Simulation summary

According to r²SCAN ΔSCF on r²SCAN+rVV10 geometries, an O atom (bonded to C and Si; one of 3 alike) of intact adsorbed (3-aminopropyl)triethoxysilane on amorphous SiO2 with 4.1 F atoms/nm² (θ = 0.69 nm⁻²) (remark: its lab check passed, but had no case like this; one small patch, and a learned potential made the glass; the surface is metastable, as it has a lower form) has a binding energy E_b of the oxygen 1s level with respect to the vacuum level of the surface without adsorbates (calibrated to one measured line) of 538.00 eV, an O 1s CLS relative to the substrate component of -0.80 eV, an O 1s CLS in the initial-state approximation, relative to the substrate peak of -0.71 eV and a final-state (screening) contribution to the O 1s binding energy shift from the substrate line of -0.09 eV.
According to HSE06 ΔSCF on r²SCAN+rVV10 geometries, a surface O atom (bonded to H and 2 Al, and to Al of the adsorbate; 0.1 Å above the adsorbate-free surface's top heavy atom; one of 2 alike) beside the adsorbed product of the step O-H* + AlBr3 → O-AlBr2* + HBr on hydroxylated (0001) surface of α-Al2O3 with a bridging OH density of 15.3 nm⁻² (θ = 0.73 nm⁻²) (remark: its lab check passed, but had no case like this; the product may have lower forms) has a binding energy E_b of the oxygen 1s level with respect to the vacuum level of the surface without adsorbates (calibrated to one measured line) of 536.50 eV and an O 1s CLS relative to the substrate component of 2.35 eV.
According to r²SCAN ΔSCF on r²SCAN+rVV10 geometries, an O atom (in OH; bonded to H, and to Si of the surface; donating an H bond to N) of reacted O3 (split into OH (with H from the slab, on Si), O (on Si) and O (on N)) on β-Si3N4(0001) with 6.0 Si-H and 6.0 NH per nm² (θ = 0.67 nm⁻²) (remark: its lab check passed, but had no case like this; other products may be lower) has a binding energy E_b of the oxygen 1s level with respect to the vacuum level of the surface without adsorbates (calibrated to one measured line) of 536.53 eV.
According to r²SCAN ΔSCF on r²SCAN+rVV10 geometries, a surface O atom (bonded to H and Hf, and to B of the adsorbate; donating an H bond to O; 1.2 Å below the adsorbate-free surface's top heavy atom) beside intact adsorbed BMe3 on a-HfO2 with OH coverage of 6.7 nm⁻² (θ = 0.84 nm⁻²) (remark: its lab check passed, but had no case like this; one small patch, and a learned potential made the glass) has a binding energy E_b of the oxygen 1s level with respect to the vacuum level of the surface without adsorbates (calibrated to one measured line) of 535.97 eV, an O 1s CLS relative to the substrate component of 1.62 eV, an O 1s CLS in the initial-state approximation, relative to the substrate peak of 0.66 eV and a final-state (screening) contribution to the O 1s binding energy shift from the substrate line of 0.96 eV.
According to HSE06 ΔSCF on r²SCAN+rVV10 geometries, an O atom (in C2H7O3Sn; bonded to C and Sn) of the adsorbed product of the step O-Sn(OMe)3* + H2O → O-Sn(OH)(OMe)2* + MeOH (earlier: Sn(OMe)4 monomer binds at O-H and loses OMe as MeOH) on (0001)-oriented wurtzite-phase ZnO, surface-hydroxylated to 5.6 bridging OH groups/nm² (θ = 0.92 nm⁻²) (remark: its lab check passed, but had no case like this; the slab has an unscreened polarization field; the slab's own field lowers the top's lines by roughly 0.2 eV against the substrate's; the product may have lower forms) has a binding energy E_b of the oxygen 1s level with respect to the vacuum level of the surface without adsorbates (calibrated to one measured line) of 534.24 eV and an O 1s CLS relative to the substrate component of 1.13 eV.
At the PBEsol ΔSCF on r²SCAN+rVV10 geometries level, an O atom (bonded to C) of intact adsorbed CO on bare, unpassivated (-111) surface of the monoclinic polymorph of ZrO2 (θ = 0.75 nm⁻²) (remark: its lab check passed, but had no case like this; less sure, as electrons probably drifted into a level that the hole pulls down) shows a binding energy E_b of the oxygen 1s level with respect to the vacuum level of the surface without adsorbates (calibrated to one measured line) of 540.49 eV and an O 1s CLS relative to the substrate component of 5.15 eV.
At the r²SCAN ΔSCF on r²SCAN+rVV10 geometries level, an O atom (bonded to 2 Si of the surface; O-surface Si 1.62 to 1.63 Å) of reacted O3 (split into 2 × O (on Si) and O (on Ge and Si)) on Cl/Si0.5Ge0.5(100)-(2×1) with two Cl per dimer, one on each atom (θ = 0.82 nm⁻²) (remark: one random arrangement of the alloy; other products may be lower) shows a binding energy E_b of the oxygen 1s level with respect to the vacuum level of the surface without adsorbates (calibrated to one measured line) of 537.13 eV.
According to r²SCAN ΔSCF on r²SCAN+rVV10 geometries, a surface O atom (bonded to 5 La; 3.3 Å below the adsorbate-free surface's top heavy atom) beside the adsorbed product of the step O-H* + AlCl3 → O-AlCl2* + HCl on (0001)-oriented hexagonal La2O3 with a hydroxylated surface carrying 10.0 OH sites per nm² (θ = 0.83 nm⁻²) (remark: its lab check passed, but had no case like this; one of several forms of this termination; the surface is metastable, as it has a lower form; the product may have lower forms; a little less sure, as it converged slowly) has a binding energy E_b of the oxygen 1s level with respect to the vacuum level of the surface without adsorbates (calibrated to one measured line) of 531.61 eV.